{"formula": "AgInTe₃Zr", "sg": "P2₁/m, no. 11", "xc": "r2SCAN+rVV10", "calculated smallest valence-to-conduction band separation at the same k-point [eV]": 0.18, "calculated E_gap with SO coupling [eV]": 0.07}
{"formula": "Cu₃Te₄", "sg": "C2/m, no. 12", "xc": "r2SCAN+rVV10", "density of states at the Fermi level with spin-orbit coupling [per eV per atom]": 0.42}
{"formula": "La₄Sn₈Ti", "sg": "Pmm2, no. 25", "xc": "DFT-r2SCAN", "minimum titanium–tin bond distance d_min [Å]": 2.70, "NN Sn–Sn separation [Å]": 2.95, "minimum lanthanum–tin bond distance d_min [Å]": 3.29}
{"formula": "Ti3TaC4", "sg": "Cmmm", "xc": "DFT-r2SCAN", "Ti 3d electron count per atom (filled states)": 2.7, "Ta 5d electron count per atom (filled states)": 3.7, "C 2p electron count per atom (filled states)": 3.4, "centre of gravity of the occupied C 2p states with respect to the Fermi energy [eV]": -3.76}